DFT results

clean Cu(111) + 6.1 F/nm², recoil ejection of Cu from the surface, kick along the outward normal to the Cu atom, which has 9 Cu-Cu and 1 Cu-F bonds to the surface and lies 1.44 Å below the highest atom, 0.66 nm² cell at 0 K, one trajectory after a recoil of 5.739 eV
functional: r2SCAN molecular dynamics
remark: may be off, as the trajectory didn't conserve energy well
height of the Cu atom above its initial position at 14.01 fs: 0.57 angstrom
height of the Cu atom above its initial position at 25.89 fs: 1.01 angstrom
height of the Cu atom above its initial position at 41.42 fs: 1.54 angstrom
height of the Cu atom above its initial position at 58.59 fs: 2.07 angstrom
height of the Cu atom above its initial position at 74.61 fs: 2.50 angstrom
height of the Cu atom above its initial position at 97.49 fs: 3.04 angstrom